Simulation summary

At the revTPSS level, Y3SbAsSe in C2 (remark: doubtful: it includes the strain energy of another functional's geometry) shows an Y$_3$Sb$_2$Se–Y$_3$As$_2$Se mixing energy (Immm endmembers as reference) of 15.43 meV/atom.
At the optB88-vdW level, Y6Sb3AsSe2 in C2 (remark: doubtful: it includes the strain energy of another functional's geometry) shows an Y$_3$Sb$_2$Se–Y$_3$As$_2$Se mixing energy (Immm endmembers as reference) of 9.468 meV/atom.